Calculated properties

an O vacancy with added 2 F near the interface of SiO2 on Si0.75Ge0.25(001) strained to Si, 0.4 Å into the amorphous SiO2 from interface 1 | TASK (remark: one site in one model; shallow levels aren't counted) | charge state with the lowest formation energy at every Fermi level in the Si0.75Ge0.25 gap: 0.00 e